optB88-vdW//r²SCAN+rVV10 run on amorphous HfO2 with 6.7 OH per nm², reaction C8H11O2Si* + H2O → C8H12O3Si + H* at a full inhibitor layer of trimethoxy(phenyl)silane (bound by SiPh(OMe)3 + H* → SiC8H11O2* + CH4O; 2.5 per nm²), 1.19 nm² cell (remark: r2SCAN+rVV10 missed its lab check on layers' densities and losses; one patch of a glass that a learned potential made) finished: reaction energy from the separated reactants to the adsorbed products = 0.23 eV, reaction energy from the separated reactants to the separated products = 1.51 eV, by-product desorption energy = 1.28 eV